Simulation summary

[optB88-vdW//rev-vdW-DF2] SiO(ads) on Al3Ta(110) with Al termination (remark: the same calculation in rev-vdW-DF2 missed its lab check): E_ads (negative if bound) = -2.13 eV, formation energy relative to H2O(g), SiH4(g) and H2(g) = -0.90 eV
[PBEsol] Sn_4 on the (101) surface of α-cristobalite SiO2 bearing 4.9 F atoms per nm², minimum-energy configuration found, non-reacted with the surface (remark: the same calculation in r2SCAN+rVV10 missed its lab check): binding energy per atom relative to isolated adatoms (positive = bound) = 2.36 eV, detachment energy of one atom to an isolated adatom = 3.71 eV, fragmentation energy into adsorbed clusters of 2 and 2 atoms = 4.24 eV
[r2SCAN+rVV10] hydroxylated In2O3 (bixbyite) (111), 3.4 bridging OH/nm^2, reaction O-H* + SiH(NMe2)3 → O-SiH(NMe2)2* + HNMe2 (first ligand exchange), A = 1.78 nm² per surface cell: difference in zero-point energy between the transition state and the adsorbed state = 0.01 eV, ZPE correction to the transition state energy, referenced to the separated reactants = 0.02 eV, zero-point vibrational contribution to ΔE_ads in the pre-reaction state = 0.01 eV, ZPE(separated products) − ZPE(separated reactants) = 0.00 eV
[HSE06] V_O near the a-ZrO2/a-Al2O3 interface, 4.2 Å from interface 1 on the amorphous ZrO2 side, bonded to 3 Zr atoms, E_F at the valence-band top of amorphous ZrO2, relative to molecular O2 (remark: one site in one model; a nearby site is lower; a lower state of another sort isn't counted; a lower structure may be missing; not checked against measurements): formation energy for a defect charge of +2 = -2.40 eV
[r2SCAN with half a core hole] amorphous InGaZnO4 of low density (5.24 g/cm³), O atom (of a hydroxyl; neighbours Zn at 2.20 Å (which has 4 O), In at 2.21 Å (5 O), In at 2.26 Å (5 O); H at 0.975 Å; 0.97 Å from the defect) at interstitial H (charge +1; as a hydroxyl; nearest metals Zn at 2.6 Å, In at 2.6 Å, In at 2.7 Å, Zn at 2.9 Å and Zn at 3.1 Å), 1 eV broadening, energy scale calibrated to ZnO's measured peak (remark: not checked against measurements; a learned potential made the glass): O K-edge XAS peak cross-section (1st of 3 peaks) = 0.86 Mb, O K-edge XANES peak height (absolute cross section, 2nd of 3 peaks) = 1.19 Mb, oxygen K-edge X-ray absorption cross section at peak 3 of 3 = 1.38 Mb
[r2SCAN+rVV10] perovskite (CaTiO3)_8 cell with Y occupying 1 and Nb occupying 1 of the Ti positions, space group P1, fully optimized lattice, most stable atomic arrangement found (remark: not checked against measurements): average Ca–ligand bond length = 2.447 Å, shortest Ca–X bond (X = any bonded atom) = 2.273 Å, ECoN(Ca) = 7.1, maximum displacement of calcium atoms from their ideal sites = 0.36 Å, average Ti–ligand bond length = 1.949 Å, shortest Ti–X bond (X = any bonded atom) = 1.830 Å
[ωB97M-V//ωB97X-D3(BJ)] gaseous CoCl2(NH2), name: amidodichlorocobalt (remark: not checked against measurements): vertical IE = 10.05 eV, adiabatic IE = 9.80 eV, electron affinity (vertical) = 3.31 eV, EA_adiab = 3.62 eV
[r2SCAN + harmonic transition-state theory on rescaled RPBE geometries and vibrations] Co in Fm-3m, #225, B(i) migration, ferromagnetic, B2H6 and H2 partial pressures of 1 bar each, assuming a dilute solution and no compound formation (remark: the same calculation in RPBE missed its lab check on diffusivities; this functional tends to overestimate metals' moments): base-10 logarithm of the permeability in atoms per meter per second at 100 °C = -6.0, base-10 logarithm of the permeability in atoms per meter per second at 400 °C = 9.3
[ωB97X-D3(BJ)] gas-phase ligand exchange between Ti(CH3)Cl3 and SiH2Cl2 to form TiCl4 and SiH2ClCH3: reacting Ti-C bond length in reactant 1 = 2.01 Å, Ti-C Mayer BO (reacting bond, reactant 1) = 1.20, first reactant's Hirshfeld charge on titanium = 0.45 e, reacting Si-Cl bond distance in reactant 2 = 2.04 Å, Mayer bond order (MBO) of the reactive Si–Cl bond in the second reactant = 1.18, net atomic charge of Si in the second reactant from Hirshfeld analysis = 0.35 e
[r2SCAN-D4//ωB97X-D3(BJ)] the gas-phase dissociative electron attachment e⁻ + AlCl(SH) → AlCl + SH⁻ (remark: not checked against measurements): E_th (thermochemical, 0 K) = 0.09 eV
[r2SCAN] substitutional Cl on Ru sites at the RuAl(110)/TiN(111) interface (N-terminated TiN), on the highest-compression Ru site, 1 solute per 1.64 nm², 13:21 surface-cell ratio, 11.3° in-plane rotation, TiN under 1.7% and -1.2% strain (remark: not checked against measurements; an idealized interface, with no sites tried inside the TiN): segregation energy E_seg (zero: solute substituting in bulk RuAl, negative: bound) = -1.39 eV
[RPBE//rev-vdW-DF2] OH on CoSi2(110) with mixed Co/Si termination, in-plane cell area 1.21 nm² (remark: not checked against measurements): mean formation energy per adsorbate at 0.8 per nm², against H2O(g) and H2(g) = -0.60 eV, mean formation energy per adsorbate at 3.3 per nm², against H2O(g) and H2(g) = -0.52 eV, mean formation energy per adsorbate at 8.2 per nm², against H2O(g) and H2(g) = -0.46 eV, mean formation energy per adsorbate at 13.2 per nm², against H2O(g) and H2(g) = -0.35 eV
[r2SCAN] amorphous gallium-zinc oxide (5:1 Ga:Zn), Ga atom (neighbours O at 1.89, 1.91, 1.94, 2.00 and 2.04 Å; nearest metal Zn at 2.99 Å; 4.45 Å from the defect) at an O vacancy (charge +1; the missing O was bonded to 2 Ga and 1 Zn; nearest metals Ga at 1.6 Å, Zn at 2.0 Å, Ga at 2.5 Å, Ga at 2.8 Å and Ga at 3.2 Å) (remark: a learned potential made the glass; this form is never the stable one in HSE06): l = 0 component of the spin population in the atom's PAW augmentation sphere = 0.006 electrons, p component of the local spin magnetization in the PAW sphere = 0.003 electrons, d spin density integrated over the atom's PAW sphere = 0.001 electrons
[HSE06 on r2SCAN geometries] Si in Fd-3m, #227, shear plane (111), shear direction [-1-12], remaining stresses zero (remark: past the first instability in r2SCAN; on a coarse k-mesh that may miss the band edges): energy gap E_g at the strain of maximum r2SCAN stress = 0.00 eV
[r2SCAN] W_Ni substitutional defect at the (110) twin boundary of MnP-type NiSi, 1.47 at/nm² of solute (remark: not checked against measurements): minimum E_seg with respect to an equivalent bulk NiSi site (negative if bound) = -0.42 eV
[PBEsol on rescaled r2SCAN geometries] Al in Fm-3m, #225, isolated [111] nanowire with a diameter of 2.1 nm, made, 151-atom repeat unit, axial transport at 300 K (remark: not checked against measurements; the k-mesh may miscount a channel): Sharvin conductance at a Fermi-level offset of -0.2 eV = 28.9 G₀, Sharvin conductance at a Fermi-level offset of -0.1 eV = 31.6 G₀, Sharvin conductance at a Fermi-level offset of +0.1 eV = 33.4 G₀, Sharvin conductance at a Fermi-level offset of +0.2 eV = 31.0 G₀